When ordered Hg0.5Zn0.5Se0.75Te0.25 (space group No. 8) is calculated with HSE, the theoretical band gap is 0.73 eV.
When BeNa2GeSeS3 (space group No. 1) is calculated with r²SCAN, the electron effective mass is 2.06 electron masses.